Calculated properties

HISS gives missing O atom with H added, near the boundary of amorphous Al$_{2}$O$_{3}$ on amorphous In$_{3}$GaZn$_{2}$O$_{8}$ (6.7 angstroms inside the In$_{3}$GaZn$_{2}$O$_{8}$ (amorphous) from interface 2) (remark: one site in one model; shallow levels aren't counted; the passivant doesn't stay bonded at the defect; includes a wider rearrangement of the stack) a stable defect charge from VBM to CBM of amorphous In$_{3}$GaZn$_{2}$O$_{8}$ of 3 e.